DFT results

Formula  Symmetry  Case  Method  Remark  Result
ordered In0.375Ga0.375Al0.25As  R3m  -  PET-OMAD-S (machine-learned potential)  -  volume 24.8 A^3/atom
ordered Cd0.6Mg0.4S0.2Te0.8  Imm2  -  DFT-PBEsol  -  B_0 42 GPa
PdAu2Sn4  R-3m  +3% uniaxial strain along [0001], other dimensions held  DFT-PBEsol  -  DOS near E_F (about ±0.2 eV) 0.422 states/eV per atom; energy relative to the unstrained structure 7.067 meV per atom; uniaxial stress (tension positive) 3.226 GPa
Ba2HfS2Se2  I4/mmm  under biaxial strain of +1.2% in the (001) plane  SG4  without LO-TO splitting  highest-frequency Γ mode without LO–TO splitting 336 1/cm
CuPN2  I-42d  +0.8% uniaxial strain along [001]  PET-OMat-S (machine-learned potential)  -  volume 9.8 A^3/atom
SrAg2S2  P-3m1  -  DFT (LDA)  -  min. optical phonon freq. at Γ (imag. as negative) 74.52 1/cm
Cu2Ni4Sn3Sb3  R32  -  DFT-r2SCAN  -  DOS near E_F (about ±0.4 eV) 0.405 states/eV per atom; highest Γ-point phonon frequency of the simulation cell 252.7 1/cm; mixing enthalpy with respect to P-6m2 Ni2SnSb and P-6m2 Cu2SnSb -2.671 meV per atom
ordered SrS0.5Se0.5  P4/mmm  -  PET-MAD-S 1.6+D3(BJ) (machine-learned potential)  -  average κ_L at room temperature 10.35 W/m-K; phonon thermal conductivity perpendicular to the c-axis at room temperature 10.74 W/m-K; c-axis lattice thermal conductivity at room temperature 9.570 W/m-K; direction-averaged lattice contribution to the thermal conductivity at room temperature with every element isotopically pure 10.60 W/m-K
Hg3In3As2PSe3  Cm  under biaxial strain of +1.5% in the (010) plane  DFT-r2SCAN  -  d_max from P to its first coordination shell 2.587 Å; ε_⊥ (normal to the (010) plane) -1.268 %
YRuSi  P4/nmm  -  DFT-r2SCAN  -  ρ_0λ along c 17.07 10⁻¹⁶ Ω m²
ordered Mg0.5Cd0.5O  Pmmn  fixed MgZnO2 cell  optB88-vdW  -  calculated bandgap energy 1.67 eV
ordered Ba0.25Sr0.75ZnIn  Pm  -  PET-OMAD-S (machine-learned potential)  -  G_H 21.81 GPa; Young's modulus (Voigt–Reuss–Hill average) 54.66 GPa; highest Γ-point phonon frequency of the simulation cell 154.6 1/cm; mixing enthalpy with respect to C2/m BaZnIn and C2/m SrZnIn 5.667 meV per atom; VRH Poisson's ratio 0.253; speed of sound (longitudinal, polycrystalline) 3.341 km s⁻¹
Li2TeF6  P-31m  -  rSCAN  -  calculated direct band gap 4.689 eV
HfNbO4  I4_1md  -  DFT-HSE06  -  volume 12.2 A^3/atom
NaRb2TlCl6  R-3  -  DFT-HSE06  without LO-TO splitting  highest-frequency Γ mode without LO–TO splitting 268 1/cm
Na3MoO3F3  R3  under biaxial strain of -3% in the (0001) plane  DFT-r2SCAN  -  ε_⊥ (normal to the (0001) plane) 2.911 %
BaPtZn2Ga  I4mm  -  r²SCAN+SOC  -  volume 21.4 A^3/atom
Ba4AgAu3Sb4  C2  -  DFT-PBEsol  -  volume 30.2 A^3/atom
Cs3LaLu2S6  Cm  -  PET-OMat-S (machine-learned potential)  -  G_H 21.18 GPa; Young's modulus (Voigt–Reuss–Hill average) 53.90 GPa; VRH Poisson's ratio 0.272; speed of sound (longitudinal, polycrystalline) 3.675 km s⁻¹; speed of sound (shear waves, polycrystal) 2.055 km s⁻¹; Debye temperature from elastic constants 219.7 K
V2WMo2  R-3m  -  DFT-r2SCAN  -  intrinsic resistivity at 300 K 7.3 uOhm cm
TaSe2  R-3m  under biaxial strain of +3% in the (0001) plane  r²SCAN+D3(BJ)  -  ε_⊥ (normal to the (0001) plane) -1.224 %
Sc3MgIn2  P4/mmm  -  DFT-PBEsol  -  B_0 66 GPa
Pt2GeSi  Cm  -  DFT-HSE06  -  DOS near E_F (about ±0.2 eV) 0.267 states/eV per atom
AgCuAl2Te4  I-42m  -  PBE0  -  calculated bandgap energy 2.14 eV